DFT results

* amorphous SiO2 surface with an OH density of 4.1 nm⁻², reaction O-H* + Hf(NMe2)4 → O-Hf(NMe2)3* + HNMe2 (Hf(NMe2)4 = tetrakis(dimethylamido)hafnium) at a full inhibitor layer of butyltrihydroxysilane (bound by Si(nBu)(OH)3 + H* → SiC4H11O2* + H2O; 2.8 per nm²), less one molecule per cell,, surface cell area 1.45 nm²: rev-vdW-DF2//r2SCAN+rVV10 (remark: not checked against measurements; from a constrained structure, not a true saddle; one patch of a glass that a learned potential made; the slab has a lower form) apparent activation energy relative to the separated reactants -1.35 eV
* amorphous HfO2 with 6.7 OH per nm², reaction O-H* + Hf(MeCp)2Me2 → O-Hf(MeCp)2Me* + CH4 (Hf(MeCp)2Me2 = dimethylbis(methylcyclopentadienyl)hafnium), 1.19 nm² cell: ωB97M-V//r2SCAN+rVV10 (remark: r2SCAN+rVV10 missed its lab check on barriers; a higher saddle may lie on the way; an approximate top, which may be no true saddle; one patch of a glass that a learned potential made) apparent activation energy relative to the separated reactants -0.43 eV
* amorphous Si3N4 surface with 4.3 NH2 nm⁻² and 4.3 NH nm⁻², reaction N-H* + Hf(NMe2)4 → N-Hf(NMe2)3* + HNMe2 (Hf(NMe2)4 = tetrakis(dimethylamido)hafnium) at a full inhibitor layer of HCOOH (bound by HCOOH + NH2* → CHO2* + NH3; 4.3 per nm²), surface cell area 1.16 nm²: r2SCAN+rVV10 (remark: not checked against measurements; an unconfirmed saddle; its edge-sharing tetrahedra may be unusually reactive; one patch of a glass that a learned potential made; the slab has a lower form) apparent activation energy relative to the separated reactants -0.38 eV, activation energy E_a referenced to the adsorbed state 0.65 eV, inhibitor-induced shift in transition-state energy (inhibited minus uninhibited surface, each at its best site) 0.53 eV
* clean (111) facet of Cu, reaction RuO4 → RuO3* + O* at a full inhibitor layer of methanethiol (bound by MeSH → CH3S* + ½ H2; 6.1 per nm²), surface cell area 1.48 nm²: rev-vdW-DF2//r2SCAN+rVV10 (remark: not checked against measurements) apparent activation energy relative to the separated reactants -0.50 eV, inhibitor-induced shift in transition-state energy (inhibited minus uninhibited surface, each at its best site) 1.30 eV, reaction energy to the adsorbed products, relative to the separated reactants -1.19 eV
* clean (110) facet of W, reaction MoCl5 → MoCl4* + Cl* at a full inhibitor layer of benzenethiol (bound by PhSH → C6H5* + S* + ½ H2; 2.0 per nm²), less one molecule per cell,, surface cell area 1.48 nm²: r2SCAN+rVV10 (remark: not checked against measurements; from a constrained structure, not a true saddle) apparent activation energy relative to the separated reactants -5.67 eV, inhibitor-induced shift in transition-state energy (inhibited minus uninhibited surface, each at its best site) 1.09 eV
* La2O3(0001) (hexagonal, hydroxylated, 10.0 OH/nm²), reaction aniline → NHPh* + H* (by N-H scission), surface cell area 1.20 nm²: optB88-vdW//r2SCAN+rVV10 (remark: r2SCAN+rVV10 missed its lab check on barriers; the slab has a lower form; the surface has many forms, and lower ones may exist) apparent activation energy relative to the separated reactants -0.71 eV
* hydrogenated amorphous silicon carbonitride (SiCN:H) with 39% H (modelled as Si36N22C28H54), reaction Si-N + H2O → Si-OH + H-N of one molecule with one Si-N bond, at one 1.75 Å bond picked for a low transition state, with the attacked Si bonded to 1 H and 3 N, and the leaving N to 3 Si at angles of 113° and 122° to the bond: PBE0-D3(BJ) on r2SCAN+rVV10 geometries (remark: barely checked against measurements; the glass is a bond-switching model; probably about 0.2 eV too low, to judge by coupled cluster on molecules; the highest of 2 saddles) transition-state energy relative to the gas-phase molecule and pristine glass 0.58 eV, energy barrier relative to the most stable pre-reaction complex at the bond 0.92 eV
* amorphous Al2O3 surface with an OH density of 7.2 nm⁻², reaction O-[C3H9Si]* + MoO2Br2 → O-MoO2Br* + [C3H9Si]Br at a full inhibitor layer of (dimethylamino)trimethylsilane (bound by SiMe3(NMe2) + H* → SiC3H9* + C2H7N; 2.7 per nm²), less one molecule per cell,, surface cell area 1.11 nm²: HSE06-D3(BJ)//r2SCAN+rVV10 (remark: not checked against measurements; one patch of a glass that a learned potential made; the slab has a lower form) apparent activation energy relative to the separated reactants -0.01 eV, activation energy E_a referenced to the adsorbed state 1.60 eV, reaction energy to the adsorbed products, relative to the separated reactants -1.12 eV, overall energy change of reaction from isolated reactants to isolated products -0.43 eV
* a-Si4O5N2, reaction Si-N + H2O → Si-OH + H-N of one molecule with one Si-N bond, at one Si–N bond (1.75 Å) chosen for its low-lying transition state, where the attacked Si has 2 O and 2 N neighbors and the leaving N has 3 Si, at 115° and 129° to the bond: r2SCAN+rVV10 (remark: barely checked against measurements; a learned potential made the glass; probably about 0.2 eV too low, to judge by coupled cluster on molecules; the attacked bond doesn't fully break) transition-state energy relative to the gas-phase molecule and pristine glass -0.03 eV, energy barrier relative to the most stable pre-reaction complex at the bond 0.60 eV
* bare germanium (001) wafer surface, 2×1 reconstructed, reaction PH3(g) → PH2* + H* (dissociative adsorption; PH2 goes to the Ga atom and H to the Ge atom) at the two atoms of one dimer (bare Ge and bare Ga), 2.56 nm² supercell: rev-vdW-DF2//r2SCAN+rVV10 (remark: r2SCAN+rVV10 missed its lab check on barriers) TS energy vs. separated reactants 0.32 eV, barrier for the reverse reaction 1.14 eV
* a-Ga2O3, reaction Ga-O + H2O → Ga-OH + H-O of one molecule with one Ga-O bond, representative scissile bond of 1.82 Å, attacked Ga center 4-fold coordinated by O, departing O 3-fold by Ga, angled 119° and 133° from that bond: rev-vdW-DF2 on r2SCAN+rVV10 geometries (remark: barely checked against measurements; a learned potential made the glass; other bonds change too; probably about 0.2 eV too low, to judge by coupled cluster on molecules; the search is unsure in glasses with a metal; the attacked bond doesn't fully break) transition-state energy relative to the gas-phase molecule and pristine glass 1.36 eV, energy barrier relative to the most stable pre-reaction complex at the bond 2.02 eV
* amorphous MoO3 slab with a surface OH density of 4.1 per nm², modeling the native oxide on molybdenum, reaction O-H* + Hf(NMe2)4 → O-Hf(NMe2)3* + HNMe2 (Hf(NMe2)4 = tetrakis(dimethylamido)hafnium) at a full inhibitor layer of (dimethylamino)trimethylsilane (bound by SiMe3(NMe2) + H* → SiC3H9* + C2H7N; 2.7 per nm²), less one molecule per cell,, surface cell area 1.46 nm²: HSE06-D3(BJ)//r2SCAN+rVV10 (remark: not checked against measurements; from a constrained structure, not a true saddle; its electronic state is in doubt; one patch of a glass that a learned potential made; the true top may be higher) apparent activation energy relative to the separated reactants -0.74 eV, activation energy E_a referenced to the adsorbed state 0.51 eV
* pristine C54-TiSi2(001), reaction Hf(NMe2)4 → Hf(NMe2)3* + NMe2* (Hf(NMe2)4 = tetrakis(dimethylamido)hafnium) at a full inhibitor layer of butanal (bound by butanal → C4H7O* + H*; 3.8 per nm²), less one molecule per cell,, surface cell area 1.57 nm²: rev-vdW-DF2//r2SCAN+rVV10 (remark: not checked against measurements; from a constrained structure, not a true saddle; the inhibitors move aside, over an unknown barrier; the slab has a lower form) apparent activation energy relative to the separated reactants 1.03 eV, activation energy E_a referenced to the adsorbed state 1.93 eV, inhibitor-induced shift in transition-state energy (inhibited minus uninhibited surface, each at its best site) 3.64 eV
* clean (110) facet of Mo, reaction [C2H5O]* + HfCl4 → Cl* + [C2H5O]HfCl3 at a full inhibitor layer of ethanol (bound by EtOH → C2H5O* + ½ H2; 5.9 per nm²), less one molecule per cell,, surface cell area 1.54 nm²: r2SCAN+rVV10 (remark: not checked against measurements; the reference layer relaxed to a lower form; the top may be a constrained point on the way into the layer) apparent activation energy relative to the separated reactants 0.08 eV
* otherwise H-passivated 4H-SiC(0001), reaction SiCl3CH3(g) → SiCl2CH3* + Cl* (dissociative adsorption) at two neighbouring top atoms (bare Si and bare Si), 0.98 nm² supercell: HSE06-D3(BJ)//r2SCAN+rVV10 (remark: r2SCAN+rVV10 missed its lab check on barriers; a spin crossing wasn't calculated; its electronic state is in doubt) TS energy vs. separated reactants -0.45 eV
* clean (0001) facet of Ru, reaction Ru(tmm)(CO)3 → Ru(tmm)(CO)3* (between the inhibitors; Ru(tmm)(CO)3 = tricarbonyl(trimethylenemethane)ruthenium) at a full inhibitor layer of isopropanol (bound by iPrOH → C3H7O* + ½ H2; 3.8 per nm²), surface cell area 1.57 nm²: rev-vdW-DF2//r2SCAN+rVV10 (remark: not checked against measurements; the top may be a constrained point on the way into the layer) apparent activation energy relative to the separated reactants 1.08 eV, activation energy E_a referenced to the adsorbed state 1.44 eV